DFT results

Task: estimate the GGA-PBEsol result for Ge2 In1 O7 Sc1 (space group C2) (33% unlike-species pairs, C2 ordering).
Answer: energy of formation -2.16 eV/atom

Task: estimate the DFT-LDA result for Au1 Ga1 Se4 Sn1 (space group I-4).
Answer: theoretical smallest direct gap 0.359 eV